CaRuNiGa2 (space group I-4m2)
functional: HSE06
lowest ω_opt(Γ) (< 0 if imaginary): 115.3 cm-1

V3MoSi2 (space group Cmmm, orthorhombic)
functional: PBEsol
DOS within ~0.2 eV of EF: 0.921 states/eV per atom
arithmetic mean of the Voigt and Reuss shear moduli: 74.05 GPa
Hill-averaged Young's modulus: 198.8 GPa
ν (Hill average): 0.342
longitudinal wave speed cL in a polycrystal: 6.923 km/s
S-wave velocity of the polycrystalline material: 3.392 km/s

AlPOTeSe2 (space group P1, triclinic)
functional: PBEsol+D3(BJ)
remark: doubtful: it includes the strain energy of another functional's geometry
excess enthalpy over a mechanical mixture of P1 AlPOSe3 and P1 AlPOTe3: 8.070 meV per atom

CdSc2InN (space group P4/mmm)
functional: PBEsol
C33: 133.8 GPa
C44: 54.55 GPa
intraband plasma frequency ωp (isotropic average): 4.053 eV
Drude plasma frequency for light polarized in the basal plane: 4.122 eV
ħω_p,c: 3.911 eV
direction-averaged ρλ: 16.64 10⁻¹⁶ Ω m²